| Formula | System | Method | Remark | O 1s binding energy shift without final-state effects, relative to the O average in the defect-free film [eV] | Initial-state chemical shift of the O 1s XPS binding energy from the same atom's defect-free value [eV] |
|---|---|---|---|---|---|
| InGaZnO4 quenched into the amorphous state at 3 K ps⁻¹ | O atom (bonded to 2 In, 1 Ga and 1 Zn; 3.84 Å from the defect) at interstitial H (charge -1; as H on metal; nearest metals Zn at 1.6 Å, Zn at 1.8 Å, Ga at 2.8 Å, Ga at 3.0 Å and In at 3.1 Å) | r2SCAN meta-GGA | not checked against measurements; a learned potential made the glass; usually not the lowest form at this charge; without the cell's charged background, about 0.2 eV higher per unit of positive charge; with the core hole its sign may differ | 0.35 | -0.04 |